Calculated properties

According to r²SCAN, the As–Mg complex (As(Si)–Mg(Si)) in 4H-silicon carbide (4H polytype, charge +1, Cs symmetry, local vibrational mode: the highest of 4, mostly of atoms other than the defect's Mg, in a phonon gap) (remark: its lab check passed, but had no case like this) has a harmonic frequency of 700 cm⁻¹, a harmonic vibrational wavenumber after ²⁴Mg → ²⁶Mg substitution of the defect Mg atom of 698 cm⁻¹ and an ω_harm (one ¹²C → ¹³C, 2.07 Å from defect Mg) of 681 cm⁻¹.
At the r2SCAN+rVV10 level, the band of the umbrella of CH3 bonded to N (3 modes per cell) at the reacting site after the step Ge-H* + Hf(NEtMe)4 → Ge-Hf(NEtMe)3* + HNEtMe on 2×1-reconstructed (100) face of germanium with one hydrogen atom chemisorbed on every dimer atom (lateral cell size 1.3 nm²) (remark: the product may have lower forms) shows an intensity-weighted mean harmonic frequency of 1444 cm⁻¹.